We ran r2SCAN on the Sr2MnGaO5(101) surface in Ima2 (remark: may be polar) and found that its surface energy γ is 1.33 J/m². When the Ti3GaC(130) surface in Cmcm is calculated with r2SCAN, the surface energy γ is 2.07 J/m². We ran r2SCAN on the ScHf3Zr2(11-20) surface in P-62m and found that its surface energy γ is 1.87 J/m². When the (30-31) surface of CaCu5 in P6/mmm is calculated with r2SCAN, the surface energy γ is 1.34 J/m². When the Ba3Y4O9(10-17) surface in R3 is calculated with r2SCAN, the surface energy γ is 1.07 J/m². When the Y3Ge4(021) surface in Cmcm is calculated with r2SCAN, the surface energy γ is 1.02 J/m². We ran r2SCAN on the Ti3PtN(023) surface in Cmcm and found that its surface energy γ is 2.30 J/m². When the NaAuTe(11-24) surface in P6_3/mmc is calculated with r2SCAN, the surface energy γ is 0.21 J/m². We ran r2SCAN+rVV10 on the K2Si2S5(010) surface in C2/c and found that its surface energy γ is 0.25 J/m². We ran r2SCAN on the (130) surface of MgRh2P in Cmcm and found that its surface energy γ is 1.23 J/m². When the (331) surface of TiW3 in Fm-3m is calculated with r2SCAN, the surface energy γ is 3.25 J/m². We ran r2SCAN on the Ni7Zn6Ge2(311) surface in Fd-3m (no spin) and found that its surface energy γ is 1.73 J/m². We ran r2SCAN on the SmPdGa(101) surface in Pnma and found that its surface energy γ is 1.07 J/m². When the La5Pt2(11-1) surface in C2/c is calculated with r2SCAN, the surface energy γ is 0.84 J/m². We ran r2SCAN on the Cs4HfO4(001) surface in P2_1/c and found that its surface energy γ is 0.22 J/m². We ran r2SCAN+rVV10 on the ZnAlSbSe(11-20) surface in R3m and found that its surface energy γ is 0.56 J/m². When the Sr2RuN2(110) surface in I4/mmm is calculated with r2SCAN, the surface energy γ is 0.55 J/m². When the Sc3Ag4Zn2(112) surface in Cccm is calculated with r2SCAN+rVV10, the surface energy γ is 1.43 J/m². We ran r2SCAN on the Fe2CoGa(210) surface in F-43m and found that its surface energy γ is 2.10 J/m². When the (102) surface of ZnGa2GeN4 in I-42m is calculated with r2SCAN+rVV10, the surface energy γ is 2.26 J/m². When the Li2LaTa2O7(101) surface in I4/mmm is calculated with r2SCAN, the surface energy γ is 1.10 J/m². When the (11-21) surface of LiZnInF6 in P321 is calculated with r2SCAN, the surface energy γ is 0.67 J/m². We ran r2SCAN on the ordered In0.25Ga0.75N(331) surface in P-43m (remark: may be polar) and found that its surface energy γ is 2.15 J/m². We ran r2SCAN on the (001) surface of Pr3AsSe2 in Immm and found that its surface energy γ is 0.82 J/m².